Calculated properties

a Si DB backed by three Si atoms near the Si(001)/Si2N2O interface (1.0 Å into the Si from interface 2, total charge 0, reaction: Si-H → bare Si + H on a nearby anion) was studied in r2SCAN (remark: one path at one site in one model; the same calculation in HSE06 missed its lab check), where its forward barrier equals 2.68 eV, its reverse barrier equals 1.33 eV and its reaction energy (final less initial state) equals 1.34 eV.